Computed values

first-order quasi-harmonic phonons in HSE06 (with r2SCAN's k-mesh correction) run on intermetallic NaSrCu (space group Cmcm) finished: share of the positive part of the expansion at 300 K that modes with a negative Grüneisen parameter cancel, by HSE06 = 0.00 %